First-principles data

wurtzite AlN, boron-for-aluminum substitution complexed with a germanium-for-aluminum substitution, charge -1, Cs symmetry, local vibrational mode: the only one, mainly a stretch of N-B by r2SCAN => proportion of the vibrational mode's kinetic energy localised on the boron of the defect 0.55, fractional contribution to the kinetic energy of the mode from one nitrogen atom located 1.38 Å from the defect boron 0.43, polar angle θ of the displacement relative to c (defect B) 1 deg
cubic Sc2O3 (Ia-3), Mg on Sc's site next to N on O's site, charge +3, C1 symmetry, local vibrational mode: the highest of 2, mainly a stretch of O-N by r2SCAN => proportion of the vibrational mode's kinetic energy localised on the nitrogen of the defect 0.60, fractional contribution to the kinetic energy of the mode from one oxygen atom located 1.34 Å from the defect nitrogen 0.33, fractional contribution to the kinetic energy of the mode from one oxygen atom located 1.39 Å from the defect nitrogen 0.07, angular deviation from ⟨110⟩ of the motion of the nitrogen atom in the defect 2 deg
ZnTe (F-43m), P on Te's site next to a vacancy of Te, charge +1, Cs symmetry, local vibrational mode: the highest of 4, mainly a stretch of Zn-P by r2SCAN => proportion of the vibrational mode's kinetic energy localised on the phosphorus of the defect 0.79, fractional contribution to the mode kinetic energy from a Zn neighbour 2.27 Å away from the P of the defect 0.16, higher of the kinetic energy distribution (KED) fractions for the 2 zinc atoms 2.32 Å from the defect's phosphorus 0.02, lesser of the fractional contributions to the mode kinetic energy from the 2 Zn neighbours 2.32 Å away from the P of the defect 0.02, angular deviation from ⟨100⟩ of the motion of the phosphorus atom in the defect 21 deg
zinc blende Si0.5Ge0.5, tin-for-germanium substitution complexed with fluorine in an interstitial position, an ordered alloy, charge +1, C1 but nearly Cs symmetry, local vibrational mode: the 4th highest of 5 found about its light atoms, in a phonon gap by r2SCAN (remark: the defect has a further local mode, which wasn't calculated) => modal KE fraction (nearby Si, higher value of 2) 0.26, fractional contribution to the mode kinetic energy from a Si neighbour 1.68 Å away from the F of the defect 0.20, proportion of the vibrational mode's kinetic energy localised on the fluorine of the defect 0.15, fraction of the mode's kinetic energy on a nearby Si atom (smaller contribution of 2 such atoms) 0.11, fractional contribution to the mode kinetic energy from a Sn neighbour 2.14 Å away from the F of the defect 0.03
diamond-cubic Ge (Fd-3m), interstitial F next to interstitial F, at the measured lattice, charge 0, C2h symmetry, local vibrational mode: the 4th highest of 4, mostly of atoms other than the defect's F and F by r2SCAN (remark: the cell may be too small) => higher of the kinetic energy distribution (KED) fractions for the 2 germanium atoms 1.96 Å from the defect's fluorine 0.23, lesser of the fractional contributions to the mode kinetic energy from the 2 Ge neighbours 1.96 Å away from the F of the defect 0.23, modal KE fraction (nearby Ge, higher value of 2) 0.11, fraction of the mode's kinetic energy on a nearby Ge atom (smaller contribution of 2 such atoms) 0.10, fractional contribution of one of the defect's two fluorine atoms to the kinetic energy of the mode 0.04, fraction of the mode's kinetic energy on the other of the two defect F atoms 0.04
zinc-blende GaP (F-43m), P on Ga's site, charge 0, C3v symmetry, local vibrational mode: the highest of 3, 2-fold degenerate by r2SCAN => proportion of the vibrational mode's kinetic energy localised on the phosphorus of the defect 0.50, max. E_kin(atom)/E_kin(mode) among the 3 P atoms at 2.23 Å from the defect P 0.15, 2nd largest fractional contribution to the kinetic energy of the mode among the 3 phosphorus atoms 2.23 Å from the defect's phosphorus atom 0.15, fraction of the mode's kinetic energy on one P atom 2.23 Å from the defect P (3rd largest among 3 such atoms) 0.15
alpha-quartz GeO2 (P3121), F on O's site next to interstitial H, charge 0, C1 symmetry, local vibrational mode: the 3rd highest of 3, a bend or wag of H across its bond to Ge, in a phonon gap by r2SCAN (remark: may lie within the host's longitudinal optical band) => proportion of the vibrational mode's kinetic energy localised on the hydrogen of the defect 0.59, fractional contribution to the mode kinetic energy from a Ge neighbour 1.49 Å away from the H of the defect 0.07, fractional contribution to the mode kinetic energy from an O atom in the neighbourhood of the defect 0.07, proportion of the vibrational mode's kinetic energy localised on the fluorine of the defect 0.05, fractional contribution to the mode kinetic energy from a Ge neighbour 1.74 Å away from the F of the defect 0.02, polar angle θ of the displacement relative to c (defect H) 51 deg
wurtzite ZnO, nitrogen-for-oxygen substitution complexed with a sulfur-for-oxygen substitution, charge +2, C1 symmetry, local vibrational mode: the 2nd highest of 4, shared by the defect's S and N, in a phonon gap by r2SCAN => proportion of the vibrational mode's kinetic energy localised on the nitrogen of the defect 0.37, proportion of the vibrational mode's kinetic energy localised on the sulfur of the defect 0.14, fractional contribution to the mode kinetic energy from a Zn neighbour 2.03 Å away from the N of the defect 0.04, polar angle θ of the displacement relative to c (defect N) 28 deg